Compound	Symmetry	System	Functional	Remark	Result
tetragonal Y2InGa2As5	I4mm, #107	-	MACE-MPA-0 (machine-learned potential)	without LO-TO splitting	ω_max(Γ) 210 1/cm
tetragonal ZrCd2	I41/amd, #141	under biaxial strain of -2.25% in the (001) plane	r²SCAN	-	relative change in the (001) interplanar spacing 3.130 %
tetragonal Ta2Cr3	I4/mmm, #139	-	LAK	-	calculated energy gap 0.00 eV
CoPd2CuSn4	P3m1	-	r²SCAN	-	electronic density of states near the Fermi level (within about 0.2 eV) 0.536 states/eV per atom
tetragonal Zr2TiC2	P4/mbm, #127	-	PET-OMAD-S (machine-learned potential)	-	stiffness matrix element C44 104.4 GPa; VRH Poisson's ratio 0.245; polycrystalline longitudinal sound velocity 7.157 km/s; transverse sound velocity vt of the polycrystalline aggregate 4.162 km/s; Debye temperature from elastic wave velocities 589.8 K
orthorhombic Cu2SiSe3	Cmc21, #36	-	HSE	-	formation enthalpy -0.43 eV per atom
monoclinic C2H6Hg	P21/c, #14	-	rVV10	doubtful	hole effective mass (harmonic mean over directions) 2.102 m₀
tetragonal Co4PtPd2Ni3	P4mm, #99	-	GGA-PBEsol	-	calculated density 11.47 g/cm³; average distance from each atom to its closest neighbor 2.486 Å; cell parameter a 2.582 Å; cell length c 17.80 Å; ⟨d⟩ from the Co site to its 12 NNs 2.534 Å
In2PbZrO6	R3	on the lattice of Sc2PbZrO6	GW (G0W0 from r2SCAN)	-	E_onset (α = 10 μm⁻¹) 4.426 eV; 589 nm reflectivity 13.70 %; optical constant n at 589 nm 2.175; imaginary refractive index (589 nm) 0.000; optical constant n at 193 nm 2.710; imaginary refractive index (193 nm) 0.971
orthorhombic Mn3Bi	Cmcm, #63	-	GGA-PBEsol	-	average volume per atom 15.1 Å³/atom
tetragonal MnFeHfGa2	I-4m2, #119	-	GGA-PBEsol	doubtful: the cell is unstable against strain in DFT	stiffness matrix element C11 119.2 GPa; stiffness matrix element C12 219.2 GPa; stiffness matrix element C13 111.1 GPa; stiffness matrix element C33 224.4 GPa; stiffness matrix element C44 80.25 GPa
cubic Hf4NiPd7Zn4	P-43m, #215	-	r2SCAN+rVV10	-	average volume per atom 15.6 Å³/atom
BaNiPb3	I4mm	on the lattice of BaPdPb3	PET-OMat-S (machine-learned potential)	-	stiffness matrix element C44 13.19 GPa; VRH Poisson's ratio 0.304; polycrystalline longitudinal sound velocity 2.497 km/s; transverse sound velocity vt of the polycrystalline aggregate 1.326 km/s; Debye temperature from elastic wave velocities 140.4 K
tetragonal Pd10InHgSe2	I4/mmm, #139	under biaxial strain of -2% in the (001) plane	GGA-PBEsol	-	calculated energy gap 0.00 eV
K5AgO2Se	P4/mmm	-	HISS	-	bulk modulus 27 GPa
trigonal ordered Hg0.375Mg0.625S0.875Se0.125	P3m1, #156	-	GGA-PBEsol	-	average volume per atom 24.0 Å³/atom
hexagonal YIr3Si2	P6/mmm, #191	-	RPA@r2SCAN	-	formation enthalpy -0.91 eV per atom
trigonal Ta3CrW2C3	P3m1, #156	using the Ta3NbW2C3 cell parameters	r²SCAN	-	average distance from each atom to its closest neighbor 2.145 Å; ⟨d⟩ from the Cr site to its 3 NNs 2.039 Å
Nb3TiC2Sn2	P3m1	-	PET-OMAD-S (machine-learned potential)	-	G_Hill 77.91 GPa; polycrystalline Young's modulus (Hill) 199.1 GPa; stiffness matrix element C11 237.9 GPa; stiffness matrix element C12 91.80 GPa; stiffness matrix element C13 112.7 GPa; stiffness matrix element C33 236.2 GPa
tetragonal Mg2Y3	P4/mmm, #123	P = 6 GPa	DFT-LDA	-	electronic density of states near the Fermi level (within about 0.2 eV) 1.079 states/eV per atom
tetragonal TiPtGe	P4/nmm, #129	-	HSE	-	electronic density of states near the Fermi level (within about 0.2 eV) 0.203 states/eV per atom
hexagonal SrAgBi	P-6m2, #187	-	rSCAN	doubtful: it includes the strain energy of another functional's geometry	formation enthalpy -0.64 eV per atom
rhombohedral SrPdBr6	R-3, #148	-	HSE	-	average volume per atom 31.2 Å³/atom
orthorhombic Ba2CdAs2	Ibam, #72	-	DD-RSH-CAM	-	calculated smallest valence-to-conduction band gap at the same k-point 1.468 eV
tetragonal Al8Pb	I4/mmm, #139	using the Al8Ge cell parameters	r²SCAN	-	bulk modulus 114 GPa
La2CoNiCu2Si4	P4mm	+3% biaxial strain in the (110) plane, other dimensions held	r²SCAN	-	589 nm reflectivity 45.44 %; optical constant n at 589 nm 2.426; imaginary refractive index (589 nm) 2.459; optical constant n at 193 nm 1.697; imaginary refractive index (193 nm) 2.206
rhombohedral Mo3S4	R-3, #148	uniaxially strained by -2.25% along [1-100], zero transverse strain	r²SCAN	-	strain energy Es 4.120 meV atom⁻¹; uniaxial stress (+ tensile, − compressive) -2.873 GPa
Ir4As4Te3Se	R3	-	LAK	doubtful: it includes the strain energy of another functional's geometry	formation enthalpy -0.45 eV per atom
trigonal Sc2AuAl3	P3m1, #156	-	r²SCAN	-	electronic density of states near the Fermi level (within about 0.2 eV) 0.463 states/eV per atom
CdCl2 (cadmium dichloride)	-	atomically thin sheet	GLLB-SC	doubtful	hole effective mass (harmonic mean over directions) 1.307 m₀
tetragonal AuGa2PSe2	I-4m2, #119	-	HSEsol	-	calculated energy gap 0.50 eV
trigonal Sn7Si2C3	P3m1, #156	P = 6 GPa	GGA-PBEsol	-	calculated energy gap 0.00 eV